| compound | symmetry | case | method | remark | result |
|---|---|---|---|---|---|
| hexagonal Ir2Si | #189 | - | SevenNet-0 (machine-learned potential) | - | lowest optical phonon at the zone centre (negative if imaginary) -93.67 cm⁻¹ |
| tetragonal MgCdO2 | #129 | - | SOGGA | - | lowest optical phonon at the zone centre (negative if imaginary) 80.44 cm⁻¹ |
| TaMoNiAl9 | R3 | - | EAM (force field) | doubtful: it relaxed to a cell whose proportions differ from the given one's by over 8% | lowest optical phonon at the zone centre (negative if imaginary) 49.75 cm⁻¹ |
| tetragonal TaMnPt6 | #123 | - | r2SCAN meta-GGA | - | lowest optical phonon at the zone centre (negative if imaginary) 86.15 cm⁻¹ |
| rhombohedral Mg2YAsO6 | #146 | - | SevenNet-l3i5 (machine-learned potential) | - | lowest optical phonon at the zone centre (negative if imaginary) 160.3 cm⁻¹ |
| orthorhombic CoNi5 | #65 | - | EAM (force field) | - | lowest optical phonon at the zone centre (negative if imaginary) 185.8 cm⁻¹ |
| cubic BaCaSc4O8 | #216 | - | SevenNet-0 (machine-learned potential) | - | lowest optical phonon at the zone centre (negative if imaginary) 118.8 cm⁻¹ |
| tetragonal Mg4RuCu3 | #123 | - | SevenNet-0 (machine-learned potential) | - | lowest optical phonon at the zone centre (negative if imaginary) 55.35 cm⁻¹ |
| CO2 | P42/mnm | at 2 GPa | r2SCAN+D3(BJ) | - | lowest optical phonon at the zone centre (negative if imaginary) 129.5 cm⁻¹ |
| orthorhombic MoPtTi | #65 | - | HSE06 hybrid DFT | - | lowest optical phonon at the zone centre (negative if imaginary) 77.39 cm⁻¹ |
| orthorhombic Ga4Al3Sb4As3 | #44 | - | DFT (PBEsol) | - | lowest optical phonon at the zone centre (negative if imaginary) 38.87 cm⁻¹ |
| trigonal VNb2TiN4 | #156 | - | MACE-MPA-0 (machine-learned potential) | - | lowest optical phonon at the zone centre (negative if imaginary) 108.2 cm⁻¹ |
| Ti8LiPdZn2 | I4/mmm | - | PET-OMAD-S (machine-learned potential) | - | lowest optical phonon at the zone centre (negative if imaginary) 93.45 cm⁻¹ |
| trigonal HfMoSi2C4 | #156 | - | MACE-MPA-0 (machine-learned potential) | doubtful: it relaxed to a cell whose proportions differ from the given one's by over 8% | lowest optical phonon at the zone centre (negative if imaginary) 71.61 cm⁻¹ |
| ZnTiCl6 | Fm-3m | - | PET-MAD-S 1.6 (machine-learned potential) | - | lowest optical phonon at the zone centre (negative if imaginary) -66.26 cm⁻¹ |
| SrSi4O9 | P-6c2 | - | DFT (PBEsol) | - | lowest optical phonon at the zone centre (negative if imaginary) 73.13 cm⁻¹; mean electronic relative permittivity 2.851; long-wavelength refractive index (mean over directions) 1.688; birefringence (extraordinary less ordinary index) -0.014 |